## CHNH/Mo(110) adsorption system
rev-vdW-DF2 results
shortest bond from adsorbate C to surface Mo: 2.16 Å
shortest bond from adsorbate N to surface Mo: 2.17 Å
C-H bond length within the adsorbate: 1.10 Å
C-N bond length within the adsorbate: 1.41 Å
N-H bond length within the adsorbate: 1.03 Å